Computed values

According to r2SCAN shifted to the HSE06 gap, Y2Ge2O7 in P-1, #2 has a n (λ = 589 nm, E at 39° to c) of 1.85, a principal refractive index at 589 nm (27° from b) of 1.86 and a refractive index n at 35° from [100] (λ = 589 nm) of 1.87. At the r2SCAN+rVV10 shifted to the HSE06 gap level, C4H12Cu3N20 in P-1, #2 shows a principal refractive index at 589 nm (28° from b) of 1.78, a refractive index n at 34° from [100] (λ = 589 nm) of 2.00 and a refractive index n at 57° from [100] (λ = 589 nm) of 2.32. At the r2SCAN shifted to the HSE06 gap level, NaCuMnSe2 in P3m1, #156 shows a refractive index perpendicular to the c axis at 589 nm of 2.78 and an index of refraction for c-polarized light (589 nm) of 2.69. At the r2SCAN+U shifted to the HSE06 gap level, Fe4B6O12S in Cm, #8 shows a n (λ = 589 nm, E at 53° to c) of 1.85, a principal refractive index at 589 nm (28° from b) of 1.86 and a refractive index n at 34° from [100] (λ = 589 nm) of 1.87.